{"compound": "C19H25NO8", "space_group": "P1, no. 1", "method": "r2SCAN+rVV10", "K/μ": 2.06, "longitudinal sound velocity [km/s]": 3.75, "transverse sound velocity [km/s]": 2.03, "average speed of sound [km/s]": 2.27, "Debye temperature [K]": 326, "minimum lattice thermal conductivity κ_min [W/m·K]": 1.0}
{"compound": "YCr2Si2C", "space_group": "P4/mmm, no. 123", "method": "r²SCAN", "remark": "metallic, and in good metals electrons carry most of the heat", "K/μ": 1.45, "longitudinal sound velocity [km/s]": 7.54, "transverse sound velocity [km/s]": 4.52, "average speed of sound [km/s]": 5.00, "Debye temperature [K]": 619, "minimum lattice thermal conductivity κ_min [W/m·K]": 1.6}
{"compound": "Sr3Pd2Au2Ge4", "space_group": "Immm, no. 71", "method": "r²SCAN", "remark": "metallic, and in good metals electrons carry most of the heat", "K/μ": 2.56, "longitudinal sound velocity [km/s]": 3.78, "transverse sound velocity [km/s]": 1.92, "average speed of sound [km/s]": 2.15, "Debye temperature [K]": 226, "minimum lattice thermal conductivity κ_min [W/m·K]": 0.53}
{"compound": "NdPdSn", "space_group": "Pnma, no. 62", "method": "r²SCAN", "remark": "metallic, and in good metals electrons carry most of the heat", "K/μ": 2.41, "longitudinal sound velocity [km/s]": 4.02, "transverse sound velocity [km/s]": 2.08, "average speed of sound [km/s]": 2.33, "Debye temperature [K]": 242, "minimum lattice thermal conductivity κ_min [W/m·K]": 0.55}
{"compound": "BiCuMo2O8", "space_group": "P1, no. 1", "method": "r²SCAN", "K/μ": 2.04, "longitudinal sound velocity [km/s]": 4.76, "transverse sound velocity [km/s]": 2.59, "average speed of sound [km/s]": 2.89, "Debye temperature [K]": 365, "minimum lattice thermal conductivity κ_min [W/m·K]": 0.99}
{"compound": "Y12Co6Pb", "space_group": "Im-3, no. 204", "method": "r²SCAN", "remark": "metallic, and in good metals electrons carry most of the heat", "K/μ": 1.58, "longitudinal sound velocity [km/s]": 4.16, "transverse sound velocity [km/s]": 2.44, "average speed of sound [km/s]": 2.70, "Debye temperature [K]": 278, "minimum lattice thermal conductivity κ_min [W/m·K]": 0.60}
{"compound": "TiMnPt6", "space_group": "P4/mmm", "method": "r²SCAN", "remark": "metallic, and in good metals electrons carry most of the heat", "K/μ": 2.35, "longitudinal sound velocity [km/s]": 4.63, "transverse sound velocity [km/s]": 2.41, "average speed of sound [km/s]": 2.70, "Debye temperature [K]": 326, "minimum lattice thermal conductivity κ_min [W/m·K]": 0.87}
{"compound": "CsCN7", "space_group": "P212121", "method": "r²SCAN", "K/μ": 1.98, "longitudinal sound velocity [km/s]": 2.67, "transverse sound velocity [km/s]": 1.47, "average speed of sound [km/s]": 1.64, "Debye temperature [K]": 192, "minimum lattice thermal conductivity κ_min [W/m·K]": 0.49}
{"compound": "Zr12ZnIn3", "space_group": "P4/mmm, no. 123", "method": "r²SCAN", "remark": "metallic, and in good metals electrons carry most of the heat", "K/μ": 1.88, "longitudinal sound velocity [km/s]": 4.87, "transverse sound velocity [km/s]": 2.72, "average speed of sound [km/s]": 3.02, "Debye temperature [K]": 322, "minimum lattice thermal conductivity κ_min [W/m·K]": 0.73}
{"compound": "Ba2SrPt9", "space_group": "R-3m", "method": "r²SCAN", "remark": "metallic, and in good metals electrons carry most of the heat", "K/μ": 2.61, "longitudinal sound velocity [km/s]": 3.75, "transverse sound velocity [km/s]": 1.89, "average speed of sound [km/s]": 2.12, "Debye temperature [K]": 232, "minimum lattice thermal conductivity κ_min [W/m·K]": 0.57}
{"compound": "Mg5Ag3", "space_group": "I4/mmm, no. 139", "method": "r²SCAN", "remark": "metallic, and in good metals electrons carry most of the heat", "K/μ": 2.00, "longitudinal sound velocity [km/s]": 4.51, "transverse sound velocity [km/s]": 2.47, "average speed of sound [km/s]": 2.75, "Debye temperature [K]": 308, "minimum lattice thermal conductivity κ_min [W/m·K]": 0.74}
{"compound": "Sc2ZrZn2", "space_group": "Cmcm, no. 63", "method": "r²SCAN", "remark": "metallic, and in good metals electrons carry most of the heat", "K/μ": 2.01, "longitudinal sound velocity [km/s]": 5.15, "transverse sound velocity [km/s]": 2.82, "average speed of sound [km/s]": 3.14, "Debye temperature [K]": 347, "minimum lattice thermal conductivity κ_min [W/m·K]": 0.83}
{"compound": "C2H10N2O12S4Zn3", "space_group": "C2/c", "method": "r2SCAN+rVV10", "K/μ": 2.08, "longitudinal sound velocity [km/s]": 4.03, "transverse sound velocity [km/s]": 2.18, "average speed of sound [km/s]": 2.43, "Debye temperature [K]": 331, "minimum lattice thermal conductivity κ_min [W/m·K]": 0.98}
{"compound": "Sc3Zr2NbN6", "space_group": "C2/m", "method": "r²SCAN", "remark": "metallic, and in good metals electrons carry most of the heat", "K/μ": 1.45, "longitudinal sound velocity [km/s]": 8.89, "transverse sound velocity [km/s]": 5.33, "average speed of sound [km/s]": 5.89, "Debye temperature [K]": 779, "minimum lattice thermal conductivity κ_min [W/m·K]": 2.1}
{"compound": "La2NiIrO6", "space_group": "P21/c, no. 14", "method": "r2SCAN+U", "K/μ": 3.11, "longitudinal sound velocity [km/s]": 5.43, "transverse sound velocity [km/s]": 2.58, "average speed of sound [km/s]": 2.90, "Debye temperature [K]": 372, "minimum lattice thermal conductivity κ_min [W/m·K]": 1.1}
{"compound": "Ba6PdCu", "space_group": "P-31c", "method": "r²SCAN", "remark": "metallic, and in good metals electrons carry most of the heat", "K/μ": 1.89, "longitudinal sound velocity [km/s]": 2.29, "transverse sound velocity [km/s]": 1.28, "average speed of sound [km/s]": 1.42, "Debye temperature [K]": 113, "minimum lattice thermal conductivity κ_min [W/m·K]": 0.19}
{"compound": "Sr5(BO3)3Br", "space_group": "C2221, no. 20", "method": "r²SCAN", "K/μ": 2.94, "longitudinal sound velocity [km/s]": 5.10, "transverse sound velocity [km/s]": 2.47, "average speed of sound [km/s]": 2.77, "Debye temperature [K]": 335, "minimum lattice thermal conductivity κ_min [W/m·K]": 0.92}
{"compound": "Ca2Pt5Ga4", "space_group": "Fmmm, no. 69", "method": "r²SCAN", "remark": "metallic, and in good metals electrons carry most of the heat", "K/μ": 2.27, "longitudinal sound velocity [km/s]": 4.22, "transverse sound velocity [km/s]": 2.22, "average speed of sound [km/s]": 2.49, "Debye temperature [K]": 278, "minimum lattice thermal conductivity κ_min [W/m·K]": 0.68}
{"compound": "Ba3Ag4Ge2", "space_group": "C2/m", "method": "r²SCAN", "remark": "metallic, and in good metals electrons carry most of the heat", "K/μ": 2.64, "longitudinal sound velocity [km/s]": 3.19, "transverse sound velocity [km/s]": 1.60, "average speed of sound [km/s]": 1.79, "Debye temperature [K]": 173, "minimum lattice thermal conductivity κ_min [W/m·K]": 0.37}
{"compound": "PrRu2B2", "space_group": "Fddd, no. 70", "method": "r²SCAN", "remark": "metallic, and in good metals electrons carry most of the heat", "K/μ": 3.04, "longitudinal sound velocity [km/s]": 5.69, "transverse sound velocity [km/s]": 2.72, "average speed of sound [km/s]": 3.06, "Debye temperature [K]": 370, "minimum lattice thermal conductivity κ_min [W/m·K]": 1.0}
{"compound": "Y2MnAgC", "space_group": "P4/mmm, no. 123", "method": "r²SCAN", "remark": "metallic, and in good metals electrons carry most of the heat", "K/μ": 1.58, "longitudinal sound velocity [km/s]": 5.31, "transverse sound velocity [km/s]": 3.11, "average speed of sound [km/s]": 3.45, "Debye temperature [K]": 382, "minimum lattice thermal conductivity κ_min [W/m·K]": 0.89}
{"compound": "Hf2ZrPtAu2Al3", "space_group": "Amm2, no. 38", "method": "r²SCAN", "remark": "metallic, and in good metals electrons carry most of the heat", "K/μ": 2.01, "longitudinal sound velocity [km/s]": 4.79, "transverse sound velocity [km/s]": 2.62, "average speed of sound [km/s]": 2.92, "Debye temperature [K]": 332, "minimum lattice thermal conductivity κ_min [W/m·K]": 0.81}
{"compound": "SrPdCuGa", "space_group": "R3m, no. 160", "method": "r²SCAN", "remark": "metallic, and in good metals electrons carry most of the heat", "K/μ": 2.45, "longitudinal sound velocity [km/s]": 3.90, "transverse sound velocity [km/s]": 2.00, "average speed of sound [km/s]": 2.24, "Debye temperature [K]": 240, "minimum lattice thermal conductivity κ_min [W/m·K]": 0.57}
{"compound": "Sr2PdSn", "space_group": "Amm2, no. 38", "method": "r²SCAN", "remark": "metallic, and in good metals electrons carry most of the heat", "K/μ": 3.01, "longitudinal sound velocity [km/s]": 3.14, "transverse sound velocity [km/s]": 1.51, "average speed of sound [km/s]": 1.69, "Debye temperature [K]": 158, "minimum lattice thermal conductivity κ_min [W/m·K]": 0.34}